{"compound": "amorphous Si₃N₄ film surface with NH₂ and NH site densities of 4.3 and 4.3 nm⁻², respectively", "system": "reaction N-H* + HfCl4 → N-HfCl3* + HCl at a full inhibitor layer of butanal (bound by butanal → C4H8O*; 0.9 per nm²), in-plane cell area 1.16 nm², pressure of the gas 10 Pa", "method": "transition-state theory on ωB97M-V//r2SCAN+rVV10", "remark": "not checked against measurements; from a constrained structure, not a true saddle; its edge-sharing tetrahedra may be unusually reactive; one patch of a glass that a learned potential made; the slab has a lower form; with estimated vibrations", "activation energy for reaction out of the adsorbed state from the Arrhenius equation at 250 °C [eV]": 0.79, "log10[k(250 °C)/s⁻¹] for the adsorbed precursor state reacting": 5.5, "log10 of the backward rate constant (s⁻¹) at 250 °C": 12.1, "log10 of the reactive sticking coefficient at 250 °C": 0.0}
{"compound": "OH-terminated amorphous SiO₂ (4.1 OH nm⁻²)", "system": "reaction [C2H3O2]* + HfCpCl3 → Cl* + [C2H3O2]Hf(C5H5)Cl2 (HfCpCl3 = trichloro(cyclopentadienyl)hafnium) at a full inhibitor layer of acetic acid (bound by AcOH + OH* → C2H3O2* + H2O; 3.4 per nm²), in-plane cell area 1.45 nm², pressure of the gas 10 Pa", "method": "transition-state theory on rev-vdW-DF2//r2SCAN+rVV10", "remark": "not checked against measurements; an unconfirmed saddle; one patch of a glass that a learned potential made; the slab has a lower form; with estimated vibrations", "activation energy for reaction out of the adsorbed state from the Arrhenius equation at 250 °C [eV]": 1.15, "log10[k(250 °C)/s⁻¹] for the adsorbed precursor state reacting": 2.0, "log10 of the backward rate constant (s⁻¹) at 250 °C": 3.1, "log10 of the reactive sticking coefficient at 250 °C": -10.5}
{"compound": "OH-terminated amorphous HfO₂ (6.7 OH nm⁻²)", "system": "reaction O-H* + Hf(MeCp)2Me(OMe) → O-Hf(MeCp)2Me* + MeOH (Hf(MeCp)2Me(OMe) = methoxo(methyl)bis(methylcyclopentadienyl)hafnium) at a full inhibitor layer of bis(dimethylamino)dimethylsilane (bound by SiMe2(NMe2)2 + H* → SiC4H12N* + C2H7N; 1.7 per nm²), in-plane cell area 1.19 nm², pressure of the gas 10 Pa", "method": "transition-state theory on rev-vdW-DF2//r2SCAN+rVV10", "remark": "not checked against measurements; a surface atom is drawn up, over an unknown barrier; from a constrained structure, not a true saddle; one patch of a glass that a learned potential made; with estimated vibrations", "activation energy for reaction out of the adsorbed state from the Arrhenius equation at 250 °C [eV]": 1.95, "log10[k(250 °C)/s⁻¹] for the adsorbed precursor state reacting": -7.9, "log10 of the reactive sticking coefficient at 250 °C": -22.2}
{"compound": "amorphous Al2O3 with 7.2 OH per nm²", "system": "reaction O-H* + MoCl5 → O-MoCl4* + HCl at a full inhibitor layer of HCOOH (bound by HCOOH + OH* → CHO2* + H2O; 4.5 per nm²), 1.11 nm² cell, gas at 10 Pa", "method": "transition-state theory on r2SCAN+rVV10", "remark": "not checked against measurements; an unconfirmed saddle; one patch of a glass that a learned potential made; other bonds change too; the slab has a lower form; with estimated vibrations", "activation energy for reaction out of the adsorbed state from the Arrhenius equation at 400 °C [eV]": 2.15, "log10 of the prefactor of the reaction from the adsorbed state in s⁻¹ at 400 °C": 13.2, "log10[k(400 °C)/s⁻¹] for the adsorbed precursor state reacting": -2.9, "log10 of the backward rate constant (s⁻¹) at 400 °C": 6.6, "log10 of the reactive sticking coefficient at 400 °C": -11.5}
{"compound": "(2×2)-O/Ru(0001) with 1/4 ML of O at hcp sites", "system": "reaction Hf(NMe2)4 → C8H23HfN4* + H* (by C-H scission, on the surface's metal atoms; Hf(NMe2)4 = tetrakis(dimethylamido)hafnium), in-plane cell area 1.01 nm², pressure of the gas 10 Pa", "method": "transition-state theory on rev-vdW-DF2//r2SCAN+rVV10", "remark": "this method missed its lab check on sticking probabilities; crowded by its periodic images; with estimated vibrations", "activation energy for reaction out of the adsorbed state from the Arrhenius equation at 250 °C [eV]": 0.59, "log10[k(250 °C)/s⁻¹] for the adsorbed precursor state reacting": 8.8, "log10 of the backward rate constant (s⁻¹) at 250 °C": 12.6, "log10 of the reactive sticking coefficient at 250 °C": 0.0}